First-principles data

Compound; Case; Theory; Remark; Electric quadrupole coupling constant C_Q of the O-17 nucleus [MHz]
low-density amorphous structure of InGaZnO4 at 5.53 grams per cubic centimetre; O atom (bonded to 4 In at 2.05 to 2.27 Å), pristine, quenched model 5; LAK on r²SCAN geometries; "such values missed their lab check; a learned potential made the glass"; 1.60